First-principles data

formula  symmetry  theory  result
Os$_2$LuSi$_2$  I4/mmm  r²SCAN  width of the photon-energy interval showing hyperbolic behaviour 0.00 eV; chroma 3; L* value 67; color coordinate a* 3; b* 1; smallest principal value of ħω_p 4.48 eV
YNi2Ge2  I4/mmm  r²SCAN+rVV10  width of the photon-energy interval showing hyperbolic behaviour 0.00 eV; chroma 2; L* value 68; color coordinate a* 0.00; b* -2; smallest principal value of ħω_p 4.51 eV
Nb$_7$Ba$_4$O$_{15}$  P4/mmm  r²SCAN  width of the photon-energy interval showing hyperbolic behaviour 0.06 eV; chroma 12; L* value 55; color coordinate a* -3; b* 12; smallest principal value of ħω_p 1.63 eV
RuLiO$_2$  Pnnm  r²SCAN  width of the photon-energy interval showing hyperbolic behaviour 0.81 eV; chroma 9; L* value 73; color coordinate a* 4; b* 7; smallest principal value of ħω_p 2.22 eV
CaZnP2  P4/mmm  r²SCAN  width of the photon-energy interval showing hyperbolic behaviour 0.00 eV; chroma 6; L* value 80; color coordinate a* 4; b* 5; smallest principal value of ħω_p 3.90 eV
Mo$_6$InS$_8$ Chevrel phase  -  r²SCAN  width of the photon-energy interval showing hyperbolic behaviour 0.00 eV; chroma 1; L* value 70; color coordinate a* 1; b* 0.00; smallest principal value of ħω_p 1.46 eV
PtLu  Pm$\bar{3}$m  r²SCAN  width of the photon-energy interval showing hyperbolic behaviour 0.00 eV; chroma 22; L* value 79; color coordinate a* 3; b* 22; smallest principal value of ħω_p 7.66 eV
SrMg2  Fd-3m  r²SCAN  width of the photon-energy interval showing hyperbolic behaviour 0.00 eV; chroma 22; L* value 90; color coordinate a* -3; b* 22; smallest principal value of ħω_p 4.45 eV
Al$_2$Pt$_2$Sr  P4/nmm  r²SCAN+rVV10  width of the photon-energy interval showing hyperbolic behaviour 0.00 eV; chroma 8; L* value 85; color coordinate a* -2; b* 8; smallest principal value of ħω_p 3.57 eV
Pb$_4$In$_4$Ba  I4/mmm  r²SCAN  width of the photon-energy interval showing hyperbolic behaviour 0.00 eV; chroma 2; L* value 87; color coordinate a* 2; b* -1; smallest principal value of ħω_p 4.41 eV
PtInAl  P4/nmm  r²SCAN  width of the photon-energy interval showing hyperbolic behaviour 0.00 eV; chroma 34; L* value 89; color coordinate a* -3; b* 34; smallest principal value of ħω_p 7.39 eV
ZnC$_5$  P$\bar{3}$m1  r²SCAN+rVV10  width of the photon-energy interval showing hyperbolic behaviour 0.47 eV; chroma 10; L* value 57; color coordinate a* 7; b* -7; smallest principal value of ħω_p 0.00 eV
ZnPdLu$_2$  Fm$\bar{3}$m  r²SCAN  width of the photon-energy interval showing hyperbolic behaviour 0.00 eV; chroma 17; L* value 73; color coordinate a* 5; b* 16; smallest principal value of ħω_p 5.42 eV
Au3Cd  I4/mmm  r²SCAN  width of the photon-energy interval showing hyperbolic behaviour 0.00 eV; chroma 14; L* value 87; color coordinate a* 4; b* 14; smallest principal value of ħω_p 6.58 eV
CdMgLi  Cmcm  r²SCAN  width of the photon-energy interval showing hyperbolic behaviour 0.00 eV; chroma 12; L* value 82; color coordinate a* -3; b* -11; smallest principal value of ħω_p 6.35 eV
Pt$_6$Si  P4/mmm  r²SCAN  width of the photon-energy interval showing hyperbolic behaviour 0.00 eV; chroma 7; L* value 83; color coordinate a* -1; b* 7; smallest principal value of ħω_p 4.57 eV
Sn$_4$RaCs  F$\bar{4}$3m  r²SCAN  width of the photon-energy interval showing hyperbolic behaviour 0.00 eV; chroma 15; L* value 84; color coordinate a* 2; b* 15; smallest principal value of ħω_p 5.55 eV
AgAuTe2  P-3m1  r²SCAN+rVV10  width of the photon-energy interval showing hyperbolic behaviour 0.00 eV; chroma 3; L* value 76; color coordinate a* 0.00; b* 3; smallest principal value of ħω_p 5.31 eV
AlBe$_2$Ir  Fm$\bar{3}$m  r²SCAN  width of the photon-energy interval showing hyperbolic behaviour 0.00 eV; chroma 26; L* value 75; color coordinate a* 25; b* 10; smallest principal value of ħω_p 7.74 eV
Mg8SiTe  P4mm  r²SCAN  width of the photon-energy interval showing hyperbolic behaviour 0.00 eV; chroma 2; L* value 91; color coordinate a* 0.00; b* 2; smallest principal value of ħω_p 4.38 eV
ZnCuGe  F$\bar{4}$3m  r²SCAN  width of the photon-energy interval showing hyperbolic behaviour 0.00 eV; chroma 23; L* value 74; color coordinate a* 12; b* -20; smallest principal value of ħω_p 8.16 eV
Sn$_2$Cu$_2$Th  P4/nmm  r²SCAN  width of the photon-energy interval showing hyperbolic behaviour 0.00 eV; chroma 2; L* value 79; color coordinate a* -1; b* 2; smallest principal value of ħω_p 1.71 eV
BiLuTe  P4/nmm  r²SCAN+rVV10  width of the photon-energy interval showing hyperbolic behaviour 1.38 eV; chroma 11; L* value 64; color coordinate a* 9; b* -8; smallest principal value of ħω_p 1.23 eV
Ga$_5$NiSc  P4/mmm  r²SCAN+rVV10  width of the photon-energy interval showing hyperbolic behaviour 0.00 eV; chroma 1; L* value 82; color coordinate a* -1; b* 0.00; smallest principal value of ħω_p 4.01 eV
ZrI  R$\bar{3}$m  r²SCAN+rVV10  width of the photon-energy interval showing hyperbolic behaviour 0.00 eV; chroma 6; L* value 70; color coordinate a* -3; b* -6; α$_{sol}$ (flat surface) 64 %
Pt$_2$Ca  P6$_3$/mmc  r²SCAN  width of the photon-energy interval showing hyperbolic behaviour 0.00 eV; chroma 5; L* value 78; color coordinate a* 3; b* 4; smallest principal value of ħω_p 2.57 eV
Ag$_4$Y$_3$Si$_4$  Immm  r²SCAN  width of the photon-energy interval showing hyperbolic behaviour 0.00 eV; chroma 1; L* value 74; color coordinate a* 1; b* -1; smallest principal value of ħω_p 2.08 eV
InZnLi  Pnma  r²SCAN  width of the photon-energy interval showing hyperbolic behaviour 0.00 eV; chroma 6; L* value 85; color coordinate a* 0.00; b* -6; smallest principal value of ħω_p 4.58 eV
Th$_2$SbN$_2$  I4/mmm  r²SCAN+rVV10  width of the photon-energy interval showing hyperbolic behaviour 1.15 eV; chroma 16; L* value 52; color coordinate a* 0.00; b* -16; smallest principal value of ħω_p 0.40 eV
PdRhCaGe$_2$  I$\bar{4}$m2  r²SCAN  width of the photon-energy interval showing hyperbolic behaviour 0.00 eV; chroma 12; L* value 75; color coordinate a* -1; b* 12; smallest principal value of ħω_p 4.16 eV
BePt  P2$_1$3  r²SCAN  width of the photon-energy interval showing hyperbolic behaviour 0.00 eV; chroma 3; L* value 82; color coordinate a* 1; b* 3; smallest principal value of ħω_p 4.42 eV
Zr2Ag2Al  I4/mmm  r²SCAN  width of the photon-energy interval showing hyperbolic behaviour 0.00 eV; chroma 1; L* value 82; color coordinate a* -1; b* 0.00; smallest principal value of ħω_p 3.73 eV